How well do first-principles methods describe BaGe2 (P4332)?

Lattice constant a. Calculations give 6.937 Å with DFT-HSE06. In the lab it is 6.88 Å (cubic SrSi2 type).